Crystal, Method, Result
gaseous Pt(PF3)4, PBE0-D3(BJ), platinum-phosphorus bond length (central atom to ligand atom) 2.226 angstrom; IAO charge on the central Pt 0.20 e; q_Bader of the central Pt -0.48 e
gaseous Pt(PF3)2, PBE0-D3(BJ), d_Pt-P (central atom-ligand bond) 2.187 angstrom; intrinsic atomic orbital charge on the central Pt -0.40 e; net Bader charge on the Pt center -0.32 e